Simulation summary

crystal  space group  case  functional  remark  result
orthorhombic intermetallic MnRh6Al5  Cmmm, No. 65  -  LDA  -  net spin moment 0.37 μ_B/atom
trigonal intermetallic PdNiCuIn2  P3m1, No. 156  neutral native Pd interstitial, 30-atom host supercell  HSE  -  N(E) within ~0.4 eV of EF 0.316 states/eV per atom
(110) tetragonal SrRh2SiGe surface  P4/nmm, No. 129  8.5 Å thin film  r²SCAN-L  doubtful: it includes the strain energy of another functional's geometry  specific surface energy 1.02 J/m^2
Sb2Se2Te  R3m  Br substituting for Te, 1 in 7  r²SCAN+D3(BJ)+SOC  doubtful: it includes the strain energy of another functional's geometry  substitution energy -0.23 eV
triclinic intermetallic Ni2Cu13  P-1, No. 2  -  PET-OMat-S (machine-learned potential)  -  frequency of the lowest Γ-point optical mode (negative values denote imaginary frequencies) 110.4 cm⁻¹
TaNbNi2  Imma  -  LDA  doubtful: it includes the strain energy of another functional's geometry  E_form -0.19 eV per atom
NbAs2  C2/m  Mn substituting for Nb, 1 in 16  GGA-PBEsol  doubtful: the moment doesn't fit the electron count, so bands are partly filled on this k-mesh  M_tot per cell 2.152 μ_B; maximum local spin moment 2.224 μ_B
(001) monoclinic CdSnGe2O6 surface  C2/c, No. 15  10.5 Å thin film  r²SCAN  doubtful: it includes the strain energy of another functional's geometry  specific surface energy 0.56 J/m^2